{"formula": "wurtzite AlN", "case": "complex formed by zinc replacing aluminum and lithium replacing aluminum, charge 0, spin 3/2, about Cs symmetry, nucleus: N with 3 Al at 1.89 to 1.92 Å and 1 Li at 2.13 Å, with the most spin, mean of 2 alike", "xc": "hybrid DFT (HSE06)", "a_iso(¹⁴N) [MHz]": 6.36, "¹⁴N anisotropic hyperfine constant b (A∥ = a + 2b) [MHz]": 11.6, "¹⁴N nuclear quadrupole coupling constant [MHz]": 5.59, "asymmetry of the EFG tensor": 0.01, "net spin within the atom's Voronoi cell [electrons]": 0.741, "Ns↑ − Ns↓ in the atom's PAW sphere [electrons]": 0.016}